wurtzite AlN with Mg on 16.7% of the cation sites and Hf on 16.7% of the cation sites, stress-free, one quasi-random Al32Mg8Hf8N48 cell; LDA (remark: the same calculation in r2SCAN+rVV10 missed its lab check); ordinary component of the high-frequency dielectric tensor, E ⊥ c 5.14; ε_∞,∥ 5.44
wurtzite Al0.67Sc0.33N with Ca on 8.33% of the cation sites and Hf on 8.33% of the cation sites, stress-free, one quasi-random Al24Sc16Hf4Ca4N48 cell; r²SCAN (remark: the same calculation in r2SCAN+rVV10 missed its lab check); ordinary component of the high-frequency dielectric tensor, E ⊥ c 5.27; ε_∞,∥ 5.55
In-doped wurtzite AlN with In on 8.33% of cation sites, filling adjacent (0001) planes one after another, stress-free, Al44In4N48 cell; LDA (remark: the same calculation in r2SCAN+rVV10 missed its lab check); ordinary component of the high-frequency dielectric tensor, E ⊥ c 4.65; ε_∞,∥ 4.89
wurtzite AlN with Yb on 16.7% of the cation sites, stress-free, one quasi-random Al40Yb8N48 cell; LDA (remark: the same calculation in r2SCAN+rVV10 missed its lab check); ordinary component of the high-frequency dielectric tensor, E ⊥ c 4.97; ε_∞,∥ 5.16
wurtzite AlN with compensating vacancies on 4.17% of the cation sites and compensating vacancies on 4.17% of the N sites, stress-free, Al46N46 cell; GGA-PBEsol (remark: the same calculation in r2SCAN+rVV10 missed its lab check); ordinary component of the high-frequency dielectric tensor, E ⊥ c 4.55; ε_∞,∥ 4.72
wz-AlN:Mg,Ta with 4.17% Mg and 2.08% Ta as percentages of all cation sites, stress-free, one quasi-random Al45Mg2TaN48 cell; r²SCAN+rVV10 (remark: this method missed its lab check); ordinary component of the high-frequency dielectric tensor, E ⊥ c 4.29; ε_∞,∥ 4.52
wz-GaN:Mg,Zr with 8.33% Mg and 8.33% Zr as percentages of all cation sites, (0001) film at +2% biaxial strain, one quasi-random Ga40Mg4Zr4N48 cell; r²SCAN (remark: the same calculation in r2SCAN+rVV10 missed its lab check); ordinary component of the high-frequency dielectric tensor, E ⊥ c 5.72; ε_∞,∥ 5.80
Sc-doped wurtzite Zn0.67Mg0.33O with Sc on 4.17% of cation sites and charge-compensating vacancies on 2.08% of cation sites, stress-free, one quasi-random Zn29Mg16Sc2O48 cell; LDA (remark: the same calculation in r2SCAN+rVV10 missed its lab check); ordinary component of the high-frequency dielectric tensor, E ⊥ c 3.92; ε_∞,∥ 4.02
wz-AlN:Be,Hf with 16.7% Be and 16.7% Hf as percentages of all cation sites, stress-free, one quasi-random Al32Be8Hf8N48 cell; HSE06 (remark: the same calculation in r2SCAN+rVV10 missed its lab check); ordinary component of the high-frequency dielectric tensor, E ⊥ c 4.72; ε_∞,∥ 4.93
wurtzite-type GaN with indium substituted on 16.7% of the cation sites, (0001) film at 0% biaxial strain, one quasi-random Ga40In8N48 cell; GGA-PBEsol (remark: the same calculation in r2SCAN+rVV10 missed its lab check); ordinary component of the high-frequency dielectric tensor, E ⊥ c 6.29; ε_∞,∥ 6.50
wurtzite AlN with Li on 8.33% of the cation sites and Ta on 8.33% of the cation sites, stress-free, one quasi-random Al40Li4Ta4N48 cell; LDA (remark: the same calculation in r2SCAN+rVV10 missed its lab check); ordinary component of the high-frequency dielectric tensor, E ⊥ c 5.12; ε_∞,∥ 5.66
wurtzite-type GaN with lutetium substituted on 16.7% of the cation sites, (0001) film at +1% biaxial strain, one quasi-random Ga40Lu8N48 cell; LDA (remark: the same calculation in r2SCAN+rVV10 missed its lab check); ordinary component of the high-frequency dielectric tensor, E ⊥ c 6.05; ε_∞,∥ 6.16
wurtzite-type Al0.67Sc0.33N with gallium substituted on 16.7% of the cation sites, (0001) film at +2% biaxial strain, one quasi-random Al24Sc16Ga8N48 cell; r²SCAN (remark: the same calculation in r2SCAN+rVV10 missed its lab check); ordinary component of the high-frequency dielectric tensor, E ⊥ c 5.20; ε_∞,∥ 5.46
wz-AlN:Ca,Si with 8.33% Ca and 8.33% Si as percentages of all cation sites, (0001) film at +3% biaxial strain, one quasi-random Al40Ca4Si4N48 cell; GGA-PBEsol (remark: the same calculation in r2SCAN+rVV10 missed its lab check); ordinary component of the high-frequency dielectric tensor, E ⊥ c 4.83; ε_∞,∥ 4.99
wz-Al0.75Sc0.25N:Mg,Si with 8.33% Mg and 8.33% Si as percentages of all cation sites, stress-free, one quasi-random Al28Sc12Si4Mg4N48 cell; LDA (remark: the same calculation in r2SCAN+rVV10 missed its lab check); ordinary component of the high-frequency dielectric tensor, E ⊥ c 5.18; ε_∞,∥ 5.47
wurtzite-type GaN with gadolinium substituted on 16.7% of the cation sites, (0001) film at +2% biaxial strain, one quasi-random Ga40Gd8N48 cell; r²SCAN (remark: the same calculation in r2SCAN+rVV10 missed its lab check); ordinary component of the high-frequency dielectric tensor, E ⊥ c 6.01; ε_∞,∥ 6.00